Simulation summary

Calculations on the (001) surface of Ni2InGe in P21/m with learned potential, on a structure that it relaxed and DFT didn't yield a ML-potential ΔE$_{ads}$(CO) on the ML-relaxed, not DFT-relaxed, structure of -0.64 eV.
With learned potential, on a structure that it relaxed and DFT didn't, we obtain for the (100) surface of rock-salt NbC in Fm-3m a ML-potential ΔE$_{ads}$(CO) on the ML-relaxed, not DFT-relaxed, structure of -0.70 eV.
Calculations on Ni$_{25}$Si$_{9}$(10-10) in P-3 with learned potential, on a structure that it relaxed and DFT didn't yield a ML-potential ΔE$_{ads}$(CO) on the ML-relaxed, not DFT-relaxed, structure of -1.64 eV, a ML-potential ΔE$_{ads}$(OCH$_{3}$) on the ML-relaxed, not DFT-relaxed, structure of -0.89 eV and a CO adsorption energy minus OCH$_{3}$ adsorption energy from a machine learning potential on its own optimised structure without DFT reoptimisation of -0.75 eV.
With learned potential, on a structure that it relaxed and DFT didn't, we obtain for Hf$_{3}$Cu$_{4}$Ge$_{2}$(10-11) in P-62m a ML-potential ΔE$_{ads}$(CO) on the ML-relaxed, not DFT-relaxed, structure of -2.10 eV.
Calculations on Ga$_{2}$Hf$_{5}$N$_{3}$(0001) in R-3m with learned potential, on a structure that it relaxed and DFT didn't yield a ML-potential ΔE$_{ads}$(CO) on the ML-relaxed, not DFT-relaxed, structure of -2.70 eV.
Calculations on the (31-1) surface of Y2Hf2N3 in C2/m with learned potential, on a structure that it relaxed and DFT didn't yield a ML-potential ΔE$_{ads}$(CO) on the ML-relaxed, not DFT-relaxed, structure of -2.85 eV.
With learned potential, on a structure that it relaxed and DFT didn't, we obtain for Ag$_{2}$GaAlO$_{4}$(10-10) in P-3m1 a ML-potential ΔE$_{ads}$(CO) on the ML-relaxed, not DFT-relaxed, structure of -0.33 eV, a ML-potential ΔE$_{ads}$(NH$_{3}$) on the ML-relaxed, not DFT-relaxed, structure of -0.98 eV and a CO adsorption energy minus NH$_{3}$ adsorption energy from a machine learning potential on its own optimised structure without DFT reoptimisation of 0.66 eV.
With learned potential, on a structure that it relaxed and DFT didn't, we obtain for Pd$_{7}$Se$_{4}$(001) in P2$_{1}$2$_{1}$2 (slab: large) a ML-potential ΔE$_{ads}$(CO) on the ML-relaxed, not DFT-relaxed, structure of -0.429 eV.
With learned potential, on a structure that it relaxed and DFT didn't, we obtain for the (01-11) surface of LiCaNi2Ge2 in P-3m1 a ML-potential ΔE$_{ads}$(CO) on the ML-relaxed, not DFT-relaxed, structure of -1.38 eV.
Calculations on Lu$_{2}$Ni$_{2}$In(010) in Cmmm with learned potential, on a structure that it relaxed and DFT didn't yield a ML-potential ΔE$_{ads}$(CO) on the ML-relaxed, not DFT-relaxed, structure of -1.70 eV.
With learned potential, on a structure that it relaxed and DFT didn't, we obtain for Ti$_{6}$BAs$_{2}$(10-10) in P-62m a ML-potential ΔE$_{ads}$(CO) on the ML-relaxed, not DFT-relaxed, structure of -2.66 eV.
Calculations on the (10-12) surface of Zr2TiC3 in P-3m1 with learned potential, on a structure that it relaxed and DFT didn't yield a ML-potential ΔE$_{ads}$(CO) on the ML-relaxed, not DFT-relaxed, structure of -1.62 eV.